First-principles data

DFT-PBEsol predicts that AgInSn (Pmc21) has a density of electronic states g(E) within roughly 0.4 eV on either side of the Fermi level of 0.388 states/eV per atom, a Voigt–Reuss–Hill shear modulus of 19.42 GPa, a Young's modulus (Voigt–Reuss–Hill average) of 53.07 GPa, a ħω_p (directional average) of 6.214 eV, a mean ρ0 × λ over crystal directions of 12.83 10⁻¹⁶ Ω m² and a VRH Poisson's ratio of 0.366.